Calculated properties

With PBE, we obtain for orthorhombic Na2Au4CdS4 (space group No. 72) a ρ of 6.979 g/cm3, an average nearest-neighbor distance of 2.477 Å, an a of 6.831 Å, a lattice parameter b of 10.23 Å, a c lattice constant of 14.64 Å and a mean bond length between the Na site and its 8 nearest neighbours of 3.218 Å.

Calculations on rhombohedral Hf2Si4C5 (space group No. 166) with rVV10 yield a ρ of 6.677 g/cm3, an average nearest-neighbor distance of 2.002 Å, an a of 3.140 Å and a mean bond length between the Hf site and its 3 nearest neighbours of 2.231 Å.

With PBEsol, we obtain for monoclinic Mn5S8 (space group No. 12) a ρ of 4.659 g/cm3, an average nearest-neighbor distance of 2.238 Å, an a of 10.21 Å, a lattice parameter b of 6.595 Å, a c lattice constant of 5.626 Å and an angle β between the conventional lattice vectors a and c of 91.03 °.

With PBEsol, we obtain for trigonal YLu2F9 (space group No. 164) a ρ of 6.053 g/cm3.

Calculations on In2AlAs3 (space group P3m1) with PBE yield a ρ of 4.849 g/cm3, an average nearest-neighbor distance of 2.574 Å, an a of 4.265 Å, a c lattice constant of 10.47 Å and a mean bond length between the Al site and its 4 nearest neighbours of 2.545 Å.

Calculations on monoclinic Ru2PbSi (space group No. 4) with PBEsol yield a ρ of 11.39 g/cm3, an average nearest-neighbor distance of 2.463 Å, an a of 4.877 Å, a lattice parameter b of 5.065 Å, a c lattice constant of 5.175 Å and an angle β between the conventional lattice vectors a and c of 94.07 °.

Calculations on LaGe2TaO6 (space group P4/mmm) with PBEsol yield a ρ of 6.085 g/cm3, an average nearest-neighbor distance of 2.215 Å, an a of 4.237 Å, a c lattice constant of 8.528 Å and a mean bond length between the La site and its 6 nearest neighbours of 2.197 Å.

Calculations on D023 TiAl3 (space group I4/mmm) with PBEsol yield a ρ of 3.466 g/cm3, an average nearest-neighbor distance of 2.734 Å, an a of 3.865 Å, a c lattice constant of 16.52 Å and a mean bond length between the Ti site and its 12 nearest neighbours of 2.798 Å. Measurements on TiAl3 (I4/mmm) find a = 5.435, c = 8.577 Å (tetragonal). Measurements on TiAl3 (tetragonal, I4/mmm) find a density of 3.37 g/cm³.

Calculations on trigonal PtCu2 (space group No. 164) with PBEsol (remark: doubtful) yield a ρ of 13.96 g/cm3.

Calculations on full-Heusler Co2MnGa (under uniaxial strain of -0.75% in the [110] direction) with PBE yield a ρ of 8.651 g/cm3, an average nearest-neighbor distance of 2.468 Å, a minimum first-shell distance around Ga of 2.468 Å, a longest Ga–X distance (X = first-shell neighbor) of 2.477 Å and an avg. transverse strain ε_T of 0.235 %.

Calculations on cubic Ac2ZnSn (space group No. 225) (biaxial ε_∥ = +0.5%, (001) plane) with r2SCAN yield a ρ of 8.145 g/cm3, an average nearest-neighbor distance of 3.483 Å, a minimum first-shell distance around Sn of 3.483 Å, a longest Sn–X distance (X = first-shell neighbor) of 3.483 Å and an ε_zz (z normal to the (001) plane) of -0.619 %.

With PBE, we obtain for wurtzite InBi a ρ of 6.712 g/cm3, an average nearest-neighbor distance of 2.960 Å, an a of 4.831 Å, a c lattice constant of 7.926 Å and a mean bond length between the Bi site and its 4 nearest neighbours of 2.963 Å.

With PBEsol, we obtain for orthorhombic Ni3AgMg4 (space group No. 65) a ρ of 5.402 g/cm3, an average nearest-neighbor distance of 2.654 Å, an a of 6.590 Å, a lattice parameter b of 12.12 Å, a c lattice constant of 2.935 Å and a mean bond length between the Mg site and its 12 nearest neighbours of 2.770 Å.

With PBE, we obtain for orthorhombic GaAlNAs (space group No. 25) a ρ of 4.647 g/cm3, an average nearest-neighbor distance of 2.115 Å, an a of 3.519 Å, a lattice parameter b of 3.678 Å, a c lattice constant of 5.124 Å and a mean bond length between the As site and its 4 nearest neighbours of 2.403 Å.

With PBEsol, we obtain for alpha-Si3N4 (space group P31c) a ρ of 3.160 g/cm3, an average nearest-neighbor distance of 1.732 Å, an a of 7.774 Å, a c lattice constant of 5.635 Å and a mean bond length between the Si site and its 4 nearest neighbours of 1.740 Å. Experimentally, it has a density of 3.19 g/cm³ (α) and a = 7.818, c = 5.591 Å (α, single crystal, X-ray diffraction).

With LDA, we obtain for Hf3VO8 (space group Amm2) a ρ of 9.769 g/cm3, an average nearest-neighbor distance of 1.991 Å, an a of 3.460 Å, a lattice parameter b of 6.971 Å, a c lattice constant of 10.07 Å and a mean bond length between the V site and its 4 nearest neighbours of 1.938 Å.